1. ordered W0.5Mo0.5O3 [P21/m, No. 11], (001) biaxial strain, ε = +2%: rev-vdW-DF2 hole effective mass mh* harmonically averaged over directions 1.874 m₀, E(ε) − E(0) 8.517 meV/atom, average in-plane stress (σxx + σyy)/2 (tensile > 0) 5.261 GPa
2. LiPbLaHf3O9 [P3m1, No. 156]: PBE hole effective mass mh* harmonically averaged over directions 1.642 m₀